crystal & symmetry & system & theory & remark & result & lab value \\
\hline
MgCd$_4$O$_5$(110) slab & I4/mmm & 9.3 Å thick & HSE06 & - & surface energy 0.6 J m-2 & - \\
Cu$_4$As$_4$ClF$_{19}$ & P1 & - & r2SCAN+D3(BJ) & not the ground state & a-axis lattice constant 6.898 Å; b-axis lattice constant 8.110 Å; length of lattice vector c 8.164 Å & - \\
Hf$_3$Ir$_3$Co$_3$Al$_2$In & Imm2 & - & r2SCAN+rVV10 & - & net spin moment 0.3 μB per atom & - \\
9R Cu(10$\bar{1}$1) slab & - & 10.8 Å thick & rev-vdW-DF2 & - & surface energy 1.6 J m-2 & Cu (phase not stated): mean surface energy = 1.72 J/m² (at the melting point) \\